YVN2 (space group P63/mmc) by DFT (r2SCAN) => in-plane (ab) electron effective mass 1.4 m₀, electron effective mass along c 5.0 m₀